First-principles data

With MACE-MPA-0 (machine-learned potential), we obtain for tetragonal TaHfBa$_{2}$O$_{6}$ (No. 123) a bulk modulus B of 156 GPa. Calculations on rhombohedral ordered MgAl$_{0.25}$In$_{0.75}$ (No. 166) with PET-MAD-S 1.6 (machine-learned potential) yield a bulk modulus B of 50 GPa. With GGA-PBEsol, we obtain for cubic FeTa (No. 221) a bulk modulus B of 242 GPa. With SevenNet-l3i5+D3(BJ) (machine-learned potential), we obtain for Li9Bi2Sb (Immm) a bulk modulus B of 44 GPa. Calculations on rhombohedral Ca$_{2}$SiCO$_{6}$ (No. 155) with PBEsol+D3 yield a bulk modulus B of 79 GPa. Calculations on monoclinic ZrHf$_{2}$S$_{4}$Se$_{2}$ (No. 12) with PET-OMAD-S+D3(BJ) (machine-learned potential) yield a bulk modulus B of 45 GPa. Calculations on trigonal MoTaN$_{2}$ (No. 156) with PET-OMAD-S (machine-learned potential) yield a bulk modulus B of 252 GPa. With MACE-MPA-0 (machine-learned potential), we obtain for monoclinic SnZr$_{3}$Si$_{4}$S$_{2}$O$_{14}$ (No. 6) a bulk modulus B of 110 GPa.